Calculated properties

According to TM, Ga2 N7 Sc2 Y3 in No. 139 has a computed min. direct gap of 0.266 eV. At the HSE06 level, Cd6 S2 Se1 Te3 in No. 156 shows a computed min. direct gap of 0.959 eV. According to HSE06, AgCNSe in Pnnm (+1.2% biaxial strain in the (010) plane) has a computed min. direct gap of 3.088 eV. According to r2SCAN+D4, Be2 S5 Zn3 in No. 160 has a computed min. direct gap of 3.439 eV. According to HSE06+D3(BJ), C4H4GaI3N2 in No. 2 (at a pressure of 6 GPa) has a computed min. direct gap of 3.016 eV. At the HLE17 level, Ba1 O4 Sr1 in No. 5 (cell parameters taken from SrCaO4) shows a computed min. direct gap of 3.954 eV. At the WC level, Al1 Ir1 Mg1 Zr1 in No. 216 shows a computed min. direct gap of 1.419 eV. At the DD-r2SCANH level, Mg2AsN3 in Cmc21 (+3.38% shear strain between [100] and [001]) shows a computed min. direct gap of 5.019 eV and a median ħω of optical transitions of 10.31 eV. At the CAM-B3LYP level, Cs6O2ClBr in Cmmm (on the lattice of Rb6O2ClBr) shows a computed min. direct gap of 4.922 eV. At the HSE06 level, F6 Pd1 Sn1 in No. 166 shows a computed min. direct gap of 2.866 eV and a direction-averaged hole mass m_h (harmonic mean) of 1.837 m_e. At the r2SCAN50 level, Cd1 Cl1 I1 in No. 11 shows a computed min. direct gap of 5.958 eV. According to PBEsol, Al2 Ba1 Hf1 O6 in No. 155 has a computed min. direct gap of 3.227 eV. According to HSE06@PBE, anti-K2NiF4-type K4OBr2 (uniaxial [110] strain of +3%, laterally clamped) has a computed min. direct gap of 2.478 eV. According to HSE06, Ag1 Ba1 Li1 Se2 in No. 67 has a computed min. direct gap of 2.338 eV, a Voigt–Reuss–Hill shear modulus of 18.61 GPa, a Young's modulus (Voigt–Reuss–Hill average) of 48.51 GPa, a VRH Poisson's ratio of 0.303, an isotropic aggregate V_P of 3.484 km/s and a S-wave velocity of the polycrystalline material of 1.853 km/s. According to GW (G0W0@r2SCAN), a two-dimensional structure of Se1 Sn2 Te1 (biaxially strained in plane by -1.2%) has a computed min. direct gap of 0.809 eV. At the HSE06+D3(BJ) level, C14H12N2S4 in No. 2 (at a pressure of 2 GPa) shows a computed min. direct gap of 1.659 eV.